Calculated properties

AlBN2, sheet by LDA -> calculated band gap 3.33 eV